Calculated properties

DFT (r2SCAN) run on Ti3VO8 [C222], -2.25% biaxial strain in the (100) plane finished: mean in-plane stress, positive in tension = -5.354 GPa
PET-OMat-S (machine-learned potential) run on La3CuHfSe7 [P63] finished: lowest optical phonon at the zone centre (negative if imaginary) = 40.50 cm⁻¹
DFT (PBEsol) run on IrCu11 [P-62m] finished: density of states within about 0.4 eV of the Fermi level = 0.433 states/eV per atom
PET-OMat-S (machine-learned potential) run on Y3SiN [Cmcm] (remark: without LO-TO splitting) finished: highest zone-center phonon = 378 cm-1
hybrid DFT (HSE06) run on Au3AlSbBi [P21/m] (remark: doubtful: it includes the strain energy of another functional's geometry) finished: formation energy = -0.10 eV/atom
hybrid DFT (HSE06) run on Hf3ZrNi4Ga2Sb2 [C2] finished: computed smallest direct gap = 0.639 eV
HSE06+D3 run on AuS2Cl [C2221], +1% uniaxial strain along [100] finished: mean transverse strain = -0.366 %
QSGW run on LiNCO [R3m] finished: computed band gap = 8.85 eV